Computed values

Crystal, Symmetry, Case, Method, Remark, Result
(100) intermetallic BaMg2AgGa surface, I4mm, 7.0 Å thick film, HSE06, -, work function 3.07 eV
LaVO3 (lanthanum vanadium oxide), -, "(100)-oriented film, thickness ≈ 8 Å, S substituted for the outermost O", r2SCAN, -, largest spin moment on one atom 1.590 μB
Ta3TiC4 (tantalum titanium carbide), I4/mmm, "(100) surface, 6.6 Å thick film", PBEsol, -, density of states within about 0.2 eV of the Fermi level 0.287 states/eV per atom
intermetallic Y3Zn2Ga, P4/mmm, -, PBEsol, -, elastic constant C33 100.6 GPa; elastic constant C44 55.97 GPa; Poisson's ratio (Hill average) 0.264; longitudinal speed of sound in a polycrystal 4.519 km/s; transverse speed of sound in a polycrystal 2.558 km/s; elastic Debye temperature 302.8 K
Ni5AsTe2, -, "P substituting for As in a sheet, 1 in 4", HSE06, doubtful: it includes the strain energy of another functional's geometry, substitution energy -0.94 eV
MoNiCu2, P4mm, "(110) surface, 7.3 Å film", LDA, doubtful: it includes the strain energy of another functional's geometry, surface energy 2.52 J/m2
intermetallic YInBi2, -, "(110)-oriented film, approximately 9 Å thick", MS0, doubtful, density of states within about 0.2 eV of the Fermi level 0.468 states/eV per atom
(110) intermetallic PdAgZnIn surface, F-43m, 4.5 Å thick film, r2SCAN, -, mean distance to the nearest neighbour 2.662 Å; distance between the film's outermost nuclei 2.842 Å; shortest distance between two atoms 2.573 Å